Calculated properties

crystal, system, theory, remark, electrical resistivity at T = 295 K for a square cross-section interconnect line with 5 nm width [μΩ cm], electrical resistivity at T = 295 K for a square cross-section interconnect line with 10 nm width [μΩ cm], electrical resistivity at T = 295 K for a square cross-section interconnect line with 20 nm width [μΩ cm], electrical resistivity at T = 295 K for a square cross-section interconnect line with 50 nm width [μΩ cm]
full-Heusler LiRhGa2, "Fuchs–Sondheimer p = 0, no grain-boundary scattering, averaged over orientations", PBEsol + a Boltzmann size-effect model, not checked against measurements; its bulk resistivity comes from a calculation that missed its lab check, 31.2, 23.3, 19.5, 17.4